Calculated properties

When BiMoN3 (Cmcm) is calculated with r²SCAN (remark: without LO-TO splitting), the highest zone-center phonon is 893 cm⁻¹.